Simulation summary

When an antipolar Pbca HfO2 (001) slab in vacuum (5 cation layers) (clean slab, indexed to a 10.0 × 5.2 × 5.0 Å bulk cell) is calculated with LDA on r2SCAN+rVV10 geometries (remark: not checked against measurements), the surface energy (mean of both faces) is 2.02 J/m2, the energy relative to the bulk monoclinic (P21/c) phase is 684.6 meV per cation, the energy of the crystal that it was cut from relative to the bulk monoclinic (P21/c) phase is 28.9 meV per cation and the magnitude of the difference between its faces' vacuum levels is 0.00 eV.
When a freestanding 6-cation-layer (-201) slab cleaved from bulk C2/m β-Ga2O3 (indexed on a 12.2 × 3.0 × 5.8 Å cell, 2×1 cell, with 2 × (O replaced by NH) on each face per 45 Å² cell) is calculated with r2SCAN+rVV10 (remark: not checked against measurements), the surface energy (mean of both faces, relative to the crystal and free NH3 and H2O at 0 K) is 1.61 J/m2, the energy relative to the bulk β (C2/m) phase and free NH3 and H2O at 0 K is 375.5 meV per cation and the energy change from the bare film (per O replaced by NH, taking up NH3 and giving off H2O, negative if favorable) is 0.446 eV.
We ran one-shot HSE06 on r2SCAN+rVV10 orbitals and geometries on a free-standing (110) film of 8 cation layers cut from polar orthorhombic (Pca21) ZrO2 (polar axis c, with 1 H2O taken up on each face per 37 Å² cell) (remark: the same calculation in r2SCAN+rVV10 missed its lab check) and found that its surface energy (mean of both faces, relative to the crystal and free H2O at 0 K) is 0.68 J/m2 and its energy change from the bare film (per H2O taken up, negative if favorable) is -1.985 eV.
When a free-standing (111) film of 6 cation layers cut from monoclinic (P21/c) Hf0.5Zr0.5O2 (Hf and Zr in alternate planes, bare) is calculated with r2SCAN+rVV10 (remark: not checked against measurements), the surface energy (mean of both faces) is 1.65 J/m2, the energy relative to the bulk monoclinic (P21/c) phase is 419.2 meV per cation and the magnitude of the difference between its faces' vacuum levels is 0.02 eV.
When the 6-cation-layer brookite TiO2(100) slab in vacuum (indexed in a 9.2 × 5.4 × 5.1 Å basis, double-sided replacement of oxygen with NH, 1 per side per 28 Å² cell) is calculated with one-shot HSE06 on r2SCAN+rVV10 orbitals and geometries (remark: not checked against measurements), the surface energy (mean of both faces, relative to the crystal and free NH3 and H2O at 0 K) is 1.62 J/m2 and the energy change from the bare film (per O replaced by NH, taking up NH3 and giving off H2O, negative if favorable) is 1.118 eV.